Compound  Case  Theory  Remark  Result
P in place of one Ta atom 0.6 Å below the N-terminated ε-TaN(10-11) surface  P relaxes off the site  RPBE on rescaled rev-vdW-DF2 geometries  the same calculation in rev-vdW-DF2 missed its lab check on pure metals  energy change on replacing one tantalum atom with phosphorus drawn from gaseous PH3 less 3/2 H2, the removed atom going to solid tantalum 0.95 eV
Sb_Ni defect 0.7 Å beneath the Si-terminated (111) surface of NiSi2  Sb moves off-site on relaxation  r²SCAN+rVV10 on rescaled rev-vdW-DF2 geometries  the same calculation in rev-vdW-DF2 missed its lab check on pure metals  substitution energy of Sb for Ni (Sb referenced to gas-phase SbH3 minus 3/2 H2, Ni to ferromagnetic bulk Ni) -0.10 eV
substitutional copper impurity on a host site 2.3 Å below the stepped (10-15) face of ruthenium  -  RPBE on rescaled rev-vdW-DF2 geometries  the same calculation in rev-vdW-DF2 missed its lab check on pure metals  substitution energy E_sub (Cu on the Ru site, elemental solid reference states) 0.73 eV; solute segregation energy (zero at the corresponding site 3.9 Å deep, negative where this site is more stable) -0.06 eV
single F_Si defect 2.5 Å beneath the Si-terminated t-WSi2(112) surface  -  BEEF-vdW on rescaled rev-vdW-DF2 geometries  the same calculation in rev-vdW-DF2 missed its lab check on pure metals; metastable, as the impurity lies over 1 eV lower away from the site  substitution energy of F for Si (F referenced to gas-phase HF minus ½ H2, Si to solid Si) 3.44 eV; solute segregation energy (zero at the corresponding site 4.4 Å deep, negative where this site is more stable) -0.10 eV